r²SCAN predicts that Li<sub>3</sub>ErSc<sub>2</sub>Se<sub>6</sub> in C2/m (remark: 4f levels left out) has a theoretical band gap of 1.65 eV.

HSE predicts that LiBrF6 in C2/m has a theoretical band gap of 4.74 eV.

r²SCAN predicts that Tl<sub>2</sub>MgHfO<sub>6</sub> in R3 has a theoretical band gap of 1.49 eV.

r²SCAN+U gives Fr<sub>2</sub>KCrF<sub>6</sub> in Fm-3m a theoretical band gap of 4.16 eV.